Computed values

compound & symmetry & case & method & remark & result \\
\hline
IGZO & P2/m, monoclinic & complex of fluorine at an interstitial site and substitutional tin on the gallium site, ordered cation arrangement, net magnetization 1 μB (q = +1), 0 μB (q = 0) & r²SCAN + one-dimensional multiphonon theory with HSE06 coupling & one charge would lose its carrier to a band; from an extrapolated curve; other routes probably dominate; such values missed their lab check badly, and real capture can be far faster & hole trapping cross-section at 300 K, direct multiphonon mechanism, trap charge 0 before capture 3.2e-23 cm² \\
CO2 adsorbed at 5.7 CO nm⁻² precoverage on the Ni-terminated δ-Ni2Si(100) surface (axes b<a<c) & - & supercell area of 1.05 nm² & RPBE//rev-vdW-DF2 & the same calculation in rev-vdW-DF2 missed its lab check on clean surfaces; it binds differently on the clean surface & E_ads − E_ads(clean surface), positive if weaker -0.06 eV \\
Ru on the W site at the coincidence interface between tetragonal WSi2(110) and Ti-terminated TiN(111) & - & 0.71 nm² of interface per solute atom, surface cell ratio 4:9, relative rotation 0.2°, residual TiN strain 1.2% / 0.4% & DFT-PBEsol & the same calculation in r2SCAN missed its lab check; an idealized interface, with no sites tried inside the TiN; the conductor would break within itself first & solute-induced change in the work of separation per solute atom in the Rice-Wang model, solute on the WSi2 side after fracture (negative = embrittling) -0.92 eV \\
free pair of neutral lutetium and lead atoms & - & lowest electronic state found, head-on collision, vs. center-of-mass energy & scalar-relativistic CCSD(T) & not checked against measurements & r_min at 300 eV 1.021 Å \\
Co & Fm-3m & in tension along [111], other stresses relaxed & DFT-PBEsol & past the first instability in PBEsol & d(Co–Co) (most elongated Co–Co bond, tensile strain ε = 27.5%) 2.898 Å; d(Co–Co) (most elongated Co–Co bond, tensile strain ε = 30%) 2.941 Å; d(Co–Co) (most elongated Co–Co bond, tensile strain ε = 32.5%) 2.985 Å \\
intermediate of the gas-phase ligand exchange Ni(acac)2 + Al(CH3)3 → Ni(acac)(CH3) + Al(acac)(CH3)2 & - & triplet, with both the old and the new bonds; acac: acetylacetonate & PW6B95-D3(BJ)//ωB97X-D3(BJ) & not checked against measurements; a ground state's spin is unsure & ΔH_298 with respect to the isolated reactants -114.4 kJ mol⁻¹ \\
SiHCl3* on TaSi2(10-12) (Si-terminated) with 7.9 Br per nm² pre-adsorbed & - & supercell area of 1.53 nm² & RPBE//rev-vdW-DF2 & the same calculation in rev-vdW-DF2 missed its lab check on clean surfaces; the surface itself rearranges; an adsorbed state may be short-lived; the layer has a lower arrangement that the search missed; may include a further rebuilding of the surface & E_ads − E_ads(clean surface), positive if weaker -0.04 eV \\
SiMe4 adsorbed on bare TiN(111), ending in Ti & - & intact molecule, surface coverage 1.08 nm^-2 & vdW-DF2 & the same calculation in r2SCAN+rVV10 missed its lab check; at best metastable, as a reacted form is lower in r2SCAN+rVV10 & adsorption energy E_ads (negative = exothermic) -0.13 eV \\
HCOOH(a) → COOH(a) + H(a) on Ru(0001) precovered with 1.3 1,5-COD/nm² & - & 1.59 nm² cell, cod: 1,5-cyclooctadiene & r²SCAN+rVV10//rev-vdW-DF2 & the same calculation in rev-vdW-DF2 missed its lab check on clean surfaces' barriers; the clean surface's cell may differ in width & transition-state energy relative to that on the clean surface, both referenced to the gas phase 0.18 eV \\
aluminum nitride & P6_3mc, hexagonal & substitutional Ge on the Al site at a pure-screw threading dislocation (b = c), screw dislocation, b = [0001], line parallel to b, lowest-energy core configuration found, 1 defect per 10.0 Å of dislocation length & DFT-r2SCAN & - & dNN(Ge), bulk, q = +1 1.87 Å; Löwdin charge of Ge in the bulk, charge state +1 1.27 e \\
α-cristobalite SiO2(101) with single silanols (one OH per surface Si) at 4.9 per nm² & - & reaction O-ZnCl* + Sb(SiMe3)3 → O-Zn(Sb(SiMe3)2)* + SiMe3Cl (ligand swap with a co-reactant; following O-H* + ZnCl2 → O-ZnCl* + HCl; the grafted Zn is bonded to one O and one OH of the surface), 1.63 nm² supercell & r²SCAN+rVV10 & - & length of the newly formed Zn-Sb bond in the product 2.50 Å \\
the reaction Al(acac)(CH3)2* → Al(CH3)2* + acac* on Al-terminated Ni2Al3(10-11) & - & acac: acetylacetonate & rev-vdW-DF2 & this method missed its lab check; DFT didn't follow the whole path & activation energy (Ea) relative to the adsorbed reactant state 1.16 eV; apparent activation energy relative to the gas-phase reactant -1.56 eV \\
amorphous In-Ga-Zn oxide (In:Ga:Zn = 1:1:2) & - & In atom (bonded to 5 O; 2.66 Å from the defect) at interstitial H (charge +1; as a hydroxyl; nearest metals Zn at 2.5 Å, Zn at 2.5 Å, In at 2.7 Å, In at 2.7 Å and In at 2.7 Å) & DFT-r2SCAN & not checked against measurements; a learned potential made the glass; includes a lasting rearrangement of the glass; without the cell's charged background, about 0.2 eV higher per unit of positive charge; with the core hole its sign may differ & initial-state In 1s core-level binding energy shift relative to the In average in the defect-free film 0.04 eV; initial-state indium 1s core-electron binding energy minus that of the same atom without the defect 0.28 eV \\
magnesium oxide & - & complex of substitutional titanium on the magnesium site and substitutional boron on the magnesium site, charge +1, spin 1, about C1 symmetry, nucleus: Ti with 6 O at 2.08 to 2.25 Å, part of the defect and with the most spin & PBEsol on HSE06 geometries & - & Voronoi spin population of the atom 1.522 electrons \\
zinc telluride & - & substitutional vanadium on the zinc site, each chemical potential set to the energy per atom of the pure element & DFT-HSE06 & a hybrid suits this metal reservoir poorly; not checked against measurements & ΔHf (EF = E_VBM + Eg/2) 0.23 eV; lowest-formation-energy charge state at midgap 0.00 e; E_f(q = +1, EF = E_VBM) -0.33 eV; E_f(q = 0, EF = E_VBM) 0.23 eV; E_f(q = -1, EF = E_VBM) 2.45 eV \\
tungsten & Im-3m, cubic & Hf substituting for W at a ⟨100⟩ edge dislocation, b = ⟨100⟩, ξ ∥ ⟨011⟩, (011) glide plane, defect repeated periodically every 8.9 Å along the line & r²SCAN on PBEsol geometries & this method missed its lab check & defect–dislocation binding energy, positive for attraction 1.22 eV \\